First-principles data

When HfCl4 adsorbed on a full inhibitor layer of hexafluoroacetylacetone (enol) (bound by Hhfac → C5HO2F6* + ½ H2; 2.7 per nm²), less one molecule per cell, on bare Cu(111) slab (1.48 nm² cell, gas at 10 Pa) is calculated with transition-state theory on optB88-vdW//r2SCAN+rVV10 (remark: not checked against measurements; with estimated vibrations), the log10 of the equilibrium fractional coverage of the molecular (non-dissociated) precursor state at 250 °C, ignoring its reactions is -5.1.
We ran GGA-PBEsol on the band of the bend of OH bonded to Hf and three Mg (the lower in wavenumber of 2 such; one mode per cell) at the reacting site after the step O-H* + HfCl4 → O-HfCl3* + HCl on hydroxylated MgO(111), with 13.1 bridging OH per nm² (0.9 nm² cell) (remark: not checked against measurements; the product may have lower forms) and found that its IR intensity per cell with the field normal to the surface is 0.0 km/mol.